{"formula": "β-Si3N4(0001) with 6.0 NH2 and 6.0 NH per nm²", "case": "band of the antisymmetric N-H stretch of weakly hydrogen-bonded NH2 bonded to Hf and Si (one mode per cell) at the reacting site after the step N-HfCl3* + NH3 → N-HfCl2(NH2)* + HCl (earlier: HfCl4 binds at N-H and loses Cl as HCl), 1.5 nm² cell", "xc": "r2SCAN+rVV10", "remark": "not checked against measurements; the product may have lower forms", "absolute IR intensity A per cell (E-field perpendicular to the surface) [km/mol]": 6.9}
{"formula": "first intermediate in the aqueous oxidation of the Si-Ge bond of Si(GeH3)(OH)2-GeH3 (a cluster model of SiGe) by H2O2 with F⁻", "case": "3 further explicit waters, etchant at 1 mol/L, its parts already together, multistep oxidation; at this point: adduct", "xc": "B3LYP-D4/C-PCM", "Si–Ge distance to the leaving group [angstrom]": 2.403, "length of the new Si-F bond [angstrom]": 1.860, "bond angle between the newly attached and departing groups [deg]": 85}
{"formula": "amorphous SiO2 with 4.1 Si-CH3 per nm²", "case": "reaction Ru(tmm)(CO)3 → Ru(tmm)(CO)2* + CO (Ru(tmm)(CO)3 = tricarbonyl(trimethylenemethane)ruthenium), 1.45 nm² cell, gas at 10 Pa", "xc": "transition-state theory on optB88-vdW//r2SCAN+rVV10", "remark": "not checked against measurements; may include the release of crowding strain; one patch of a glass that a learned potential made; the slab may have a lower form", "EA (Arrhenius) for volatile product desorption at 250 °C [eV]": 0.22, "log10[k_des(product) (s⁻¹)] at 250 °C": 11.5}
{"formula": "atomic H adsorbed on Mo(110) precovered with 1.7 (CH3)3CN per nm²", "case": "1.75 nm² cell", "xc": "optB88-vdW//rev-vdW-DF2", "remark": "the same calculation in rev-vdW-DF2 missed its lab check on clean surfaces", "H2(g)-referenced formation energy [eV]": -0.73}
{"formula": "In-Zn-O in the amorphous phase (In:Zn at. ratio 1:3)", "case": "Zn atom (neighbours O at 1.90, 1.93 and 1.96 Å; nearest metal Zn at 2.83 Å; 2.27 Å from the defect) at an O vacancy (charge +2; the missing O was bonded to 1 In and 3 Zn; nearest metals Zn at 2.1 Å, In at 2.2 Å, Zn at 2.3 Å, Zn at 2.4 Å and In at 3.4 Å)", "xc": "LAK on r2SCAN geometries", "remark": "such values missed their lab check; a learned potential made the glass; includes a lasting rearrangement of the glass", "⁶⁷Zn NMR quadrupolar coupling parameter C_Q [MHz]": 50.0, "electric field gradient asymmetry parameter": 0.18}
{"formula": "(2×2)-O_hcp/Ru(0001) at θ_O = 0.25", "case": "Cl atom (bonded to Mo, and to 2 Ru of the surface) of intact adsorbed MoOCl4, coverage 0.99 per nm²", "xc": "r2SCAN ΔSCF on r2SCAN+rVV10 geometries", "remark": "its lab check passed, but had no case like this; at best metastable, as a reacted form is lower", "binding energy of the Cl 2p3/2 photoemission line (zero at the Fermi level, calibrated using one measured line) [eV]": 198.76}
{"formula": "one Cr atom on free-standing monolayer 1H-MoSe2 with one Se vacancy in the upper face", "xc": "rev-vdW-DF2 on r2SCAN+rVV10 geometries", "remark": "not checked against measurements; assumes that the spin changes freely", "Eb(top→bottom) through the sheet, referenced to the landing site [eV]": 2.51, "crossing barrier from the lower face to the upper face, with the landed adatom as initial state [eV]": 0.98}
{"formula": "CH2⁺ formation from gas-phase HCHO (e⁻ + HCHO → CH2⁺ + O + 2e⁻)", "xc": "ωB97M-V//ωB97X-D3(BJ)", "remark": "not checked against measurements", "0 K thermochemical limit for the reaction [eV]": 17.98}
{"formula": "SiH4 adsorbed on Si-terminated Mo5Si3(110)", "xc": "detailed balance with unit sticking on RPBE//rev-vdW-DF2", "remark": "the same calculation in rev-vdW-DF2 missed its lab check on binding energies; some starts fell apart, so it may be short-lived", "common logarithm of the desorption rate coefficient k_des in s⁻¹ at 200 °C": 10.7, "common logarithm of the desorption rate coefficient k_des in s⁻¹ at 300 °C": 11.6, "common logarithm of the desorption rate coefficient k_des in s⁻¹ at 400 °C": 12.2}
{"formula": "Ti-doped m-ZrO2 (P21/c), 18.8 cat% Ti", "case": "stress-free, one quasi-random Zr26Ti6O64 cell", "xc": "r2SCAN+rVV10", "remark": "not checked against measurements", "smallest pseudocubic lattice constant [angstrom]": 5.076, "intermediate pseudocubic lattice parameter [angstrom]": 5.160, "maximum pseudocubic lattice parameter [angstrom]": 5.278}
{"formula": "inward diffusion of H at the Al-terminated γ-TiAl(110) surface", "case": "indices of the four-atom cell, 1.5 H atoms/nm², from its most stable site up to 2.15 Å deep to that 2.15 to 4.3 Å deep, no tunneling", "xc": "BEEF-vdW + harmonic transition-state theory on rescaled rev-vdW-DF2 geometries and vibrations", "remark": "not checked against measurements", "rate constant at 200 °C expressed as log₁₀(k/s⁻¹)": 7.4, "rate constant at 300 °C expressed as log₁₀(k/s⁻¹)": 8.3, "rate constant at 400 °C expressed as log₁₀(k/s⁻¹)": 9.0}
{"formula": "V7Al45", "sg": "C2/m", "xc": "optB88-vdW//rev-vdW-DF2", "remark": "not checked against measurements", "free energy of formation at 200 °C from harmonic phonons [eV atom⁻¹]": -0.147, "free energy of formation at 300 °C from harmonic phonons [eV atom⁻¹]": -0.144, "free energy of formation at 400 °C from harmonic phonons [eV atom⁻¹]": -0.140}
{"formula": "reaction Al(N(CH3)2)2* → Al(N(CH3)2)* + N(CH3)2* on Al-terminated θ-CuAl2(001)", "xc": "optB88-vdW//rev-vdW-DF2", "remark": "this method puts whole depositions too far uphill", "ΔrE for separately adsorbed species [eV]": 0.43}
{"formula": "gaseous SnH3(NMe2)", "case": "name: (dimethylamido)trihydridotin", "xc": "PBE0-D3(BJ)//ωB97X-D3(BJ)", "remark": "not checked against measurements", "IP_vert [eV]": 7.94, "adiabatic ionization energy [eV]": 7.32}
{"formula": "Ru in place of one Si atom 0.3 Å below the Ni/Si-terminated NiSi(111) surface", "case": "axes b < a < c, Ru relaxes off the site", "xc": "rev-vdW-DF2", "remark": "a host atom moved far off its site", "height of Ru relative to the top atomic plane of the clean surface [angstrom]": -0.66, "off-site displacement of Ru [angstrom]": 1.82, "d_min(Ru–Si) [angstrom]": 2.28, "d_min(Ru–Ni) [angstrom]": 2.40, "Bader charge of the ruthenium atom [e]": -0.65, "maximum relaxation distance of any host atom [angstrom]": 1.41}
{"formula": "clean Co(0001) surface", "case": "S atom (in F4S; bonded to 4 F) of reacted SF6 (split into F4S (on Co) and 2 × F (on Co)), coverage 1.19 per nm²", "xc": "r2SCAN+rVV10", "remark": "other products may be lower", "shortest S–F bond length [angstrom]": 1.55, "maximum bond distance r_max(S–F) [angstrom]": 1.84, "Δz above the uppermost heavy atom of the adsorbate-free surface [angstrom]": 3.0}
{"formula": "Al3Ta", "sg": "#139", "case": "stoichiometric crystal, D022 structure", "xc": "r2SCAN + transition-state theory with r2SCAN vibrations", "remark": "this method missed its lab check on diffusion in compounds; a lower path may exist", "activation energy for net-transport (non-tracer) diffusion of Ta along the c axis at 300 °C [eV]": 4.67, "log10 of the mass-transport (non-tracer) diffusion coefficient of Ta along the c axis in cm²/s at 100 °C": -63.1, "log10 of the mass-transport (non-tracer) diffusion coefficient of Ta along the c axis in cm²/s at 300 °C": -41.0, "log10 of the mass-transport (non-tracer) diffusion coefficient of Ta along the c axis in cm²/s at 400 °C": -34.9, "pre-exponential factor of the net-transport (non-tracer) diffusion coefficient of Ta along the c axis [cm²/s]": 1, "Va of D_Ta parallel to the c-axis (net-transport diffusivity, not tracer) [atomic volumes]": 1.62}
{"formula": "a (110) superlattice of perovskite SrTiO3 and LaAlO3", "case": "3 and 1 cation planes in turn, stress-free, space group Pmma", "xc": "HSE06 on r2SCAN+rVV10 geometries", "remark": "not checked against measurements", "theoretical band gap [eV]": 3.65}
{"formula": "gas-phase reaction Si(NMe2)3(NEt2) → Si(NMe2)3 + NEt2", "xc": "r2SCAN-D4//PBE0-D3(BJ)", "remark": "not checked against measurements", "BDE_298 [kJ/mol]": 367.1}
{"formula": "Si2N2O", "sg": "Cmc21", "case": "Sb on Si's site, charge -1, atom: Sb with 1 O at 2.07 Å and 3 N at 2.07 to 2.17 Å, part of the defect", "xc": "PBEsol ΔSCF on r2SCAN geometries", "remark": "such values missed their lab check, which had only other elements", "Sb 3d XPS chemical shift vs. Sb on the Si site (q = +1) [eV]": -3.42}
{"formula": "reaction of NH3 with Ti(OH)3–OTi(OH)3 (model compound for TiO2) that cleaves the Ti–O linkage in aqueous solution", "case": "3 further explicit waters, etchant at 1 mol/L, a path on which the metal first binds the new group", "xc": "r2SCAN-D4/SMD//B3LYP-D4", "remark": "this method missed its lab check; includes the metal's uptake of water; the metal may hold too few waters; forms with a further bridge, which can be much lower, were left out", "complexation free energy at 25 °C (reactant complex minus separated reactants) [kJ/mol]": -21.8, "first transition-state free energy referenced to the reactants at infinite separation (titanium–nitrogen bond formation, 25 °C) [kJ/mol]": 22.7, "free energy of intermediate 1 (bond not yet cleaved, new ligand other than water bound to the metal) at 25 °C with respect to the separated reactants [kJ/mol]": 0.5, "ΔG‡(TS2, H transfer) measured from the separated reactants at 25 °C [kJ/mol]": 27.9, "G(INT2) − G(separated reactants) at 25 °C (bond intact, new non-aqua ligand on the metal) [kJ/mol]": 20.2, "Gibbs free energy change from the isolated reactants to transition state 3 (titanium–oxygen bond scission) at 25 °C [kJ/mol]": 38.4}
{"formula": "dissociation of an isolated SiCl3Br molecule into SiCl2Br and Cl⁻ upon capture of a free electron", "xc": "B2GP-PLYP-D3(BJ)//ωB97X-D3(BJ)", "remark": "not checked against measurements", "0 K thermochemical limit for the reaction [eV]": 1.02}
{"formula": "gas-phase reaction CoCp(chd) + NH3 → Co(NH2)(chd) + CpH", "case": "chd: 1,3-cyclohexadiene", "xc": "PBE0-D3(BJ)", "remark": "not checked against measurements; a ground state's spin is unsure", "reaction enthalpy at 298 K [kJ/mol]": 164.1, "entropy of reaction at 298 K and 1 bar [J/(mol K)]": 63}
{"formula": "interstitial Ca atom in organosilicate glass (SiCOH) with CH3:Si = 1:1", "case": "charge +1, mean over cells' lowest sites", "xc": "DFT (r2SCAN)", "remark": "the glass is a bond-switching model", "Ca Bader charge [e]": 1.28, "total spin moment M_tot [μB]": 1}
{"formula": "gas-phase reaction Nb(OiPr)5 → NbH(OiPr)4 + Me2CO", "xc": "ωB97M-V//PBE0-D3(BJ)", "remark": "not checked against measurements; the saddle lies below the separated products", "Δ‡H at 298 K (one step) [kJ/mol]": 146.3, "ΔG^‡ for one step at 298 K, 1 bar [kJ/mol]": 151, "ΔG^‡ for one step at 500 K, 1 bar [kJ/mol]": 154, "ΔG^‡ for one step at 700 K, 1 bar [kJ/mol]": 155}
{"formula": "InGaZnO4 in the amorphous phase", "case": "O atom (bonded to 2 In, 1 Ga and 1 Zn at 1.85 to 2.32 Å), defect-free, quenched sample 8", "xc": "LAK on r2SCAN geometries", "remark": "such values missed their lab check; a learned potential made the glass", "¹⁷O quadrupole coupling constant (C_Q) [MHz]": 2.57}
{"formula": "(001)-oriented polar orthorhombic ZrO2 film (space group Pca2_1) between two short-circuited RuAl(110) electrodes", "case": "8 cation planes thick, CsCl-type RuAl strained to fit the film, abrupt single-domain model, polarization counted from cubic fluorite", "xc": "RPBE on r2SCAN+rVV10 geometries", "remark": "the same calculation in HSE06 missed its lab check", "electron barrier height for polarization directed away from the interface [eV]": 1.39, "conduction-band offset from the electrode Fermi level (P toward the interface) [eV]": 1.57, "hole barrier height for polarization directed away from the interface [eV]": 2.55, "Schottky barrier for holes ΦBp (P toward the contact) [eV]": 2.37}
{"formula": "reaction cyclo[CH(SiCl2)CHCHCHCH]* → cyclo[CH(SiCl)CHCHCHCH]* + Cl* on Si-terminated hexagonal MoSi2(10-11)", "xc": "harmonic transition-state theory on rev-vdW-DF2", "remark": "this method missed its lab check on barriers", "log10(k1/s⁻¹), forward step, T = 200 °C": 11.3, "log10(k1/s⁻¹), forward step, T = 300 °C": 11.6, "log10(k1/s⁻¹), forward step, T = 400 °C": 11.7, "log10(k_rev/s⁻¹) at 300 °C, per site at unit coverages": 8.5}
{"formula": "Si-N cleavage by F⁻(aq) + NH4⁺(aq) in SiF3-N(SiH3)2 (SiN cluster model)", "case": "3 further explicit waters, etchant at 1 mol/L, its parts already together, associative path", "xc": "r2SCAN-D4/SMD//B3LYP-D4", "remark": "this method missed its lab check; ωB97M-V's Si-N barriers are far below those from measured etch rates", "activation free energy at 25 °C (largest rise from the reactants or any earlier minimum) [kJ/mol]": 29.1, "per-bond log10 TST rate (rate in s⁻¹) for 1 M preassociated etchant at T = 25 °C": 7.7}
{"formula": "gas-phase dissociation AlMe2(OCH2CF3)⁺ (rearranged) → AlMe(OCH2CF3) + CH3⁺", "xc": "ωB97M-V//ωB97X-D3(BJ)", "remark": "not checked against measurements", "energy of dissociation at 0 K [eV]": 4.53}
{"formula": "the gas-phase dissociative electron attachment e⁻ + Zr(MeCp)2Me(OMe) → Zr(MeCp)2Me⁻ + OCH3", "xc": "B2GP-PLYP-D3(BJ)//ωB97X-D3(BJ)", "remark": "not checked against measurements; a ground state's spin is unsure", "0 K thermochemical limit for the reaction [eV]": 4.17}
{"formula": "the gas-phase reaction Mg(dmap)2 + H2O → Mg(OH)(dmap) + Hdmap", "case": "dmap: 1-dimethylamino-2-propoxo", "xc": "r2SCAN-D4//PBE0-D3(BJ)", "remark": "not checked against measurements; the saddle lies below the separated products; the reactants first form a complex; the barrier from the reactants' complex may be much higher", "enthalpy of activation, ΔH‡, at T = 298 K for a single step, with separated reactants as the zero of enthalpy [kJ/mol]": -83.0}